monoclinic AuRbSeS2 (space group C2/c), (110) face, film 10.9 angstroms in thickness
functional: WC
VBM depth below vacuum: 5.19 eV

BeGeN2, (110) film, about 7 Å thick (on the ordered crystal's own axes), with Mg for the outermost Be
functional: DFT (PBEsol)
VBM depth below vacuum: 4.45 eV

tetragonal Sn3MgO4 (space group I4mm), nanosheet, 1 layer thick
functional: HSEsol
remark: doubtful
VBM depth below vacuum: 3.90 eV

orthorhombic PbTe2 (space group Pnnm), (001) face, film 4.7 angstroms in thickness
functional: DFT (PBEsol)
VBM depth below vacuum: 4.69 eV

monoclinic Sn3Mn2O8 (space group C2/m), (110) face, film 10.5 angstroms in thickness
functional: r2SCAN meta-GGA
VBM depth below vacuum: 5.72 eV

orthorhombic ZnCd2S3 (space group Pmn21), (010) face, film 12.1 angstroms in thickness
functional: r2SCAN meta-GGA
VBM depth below vacuum: 6.16 eV

monoclinic ZnNaKO2 (space group C2/c), (010) face, film 9.6 angstroms in thickness
functional: SCAN+rVV10
VBM depth below vacuum: 2.68 eV

orthorhombic ZnBeS2 (space group Pmc21), (010) face, film 12.5 angstroms in thickness
functional: DFT-LDA
VBM depth below vacuum: 6.19 eV

tetragonal AgBa2SbO6 (space group I4/m), (100) face, film 8.4 angstroms in thickness
functional: r2SCAN+D4
VBM depth below vacuum: 5.80 eV

orthorhombic ordered Hg0.2Zn0.8S0.6Se0.4 (space group Imm2), (010) face, film 7.9 angstroms in thickness
functional: DFT (PBEsol)
VBM depth below vacuum: 5.68 eV

orthorhombic FeSeO4 (space group Pmn21), (100) face, film 11.9 angstroms in thickness
functional: r2SCAN meta-GGA
remark: not the ground state
VBM depth below vacuum: 5.64 eV

orthorhombic GaVO3 (space group Cmcm), (110) face, film 9.0 angstroms in thickness
functional: LDA+U
remark: not the ground state
VBM depth below vacuum: 5.92 eV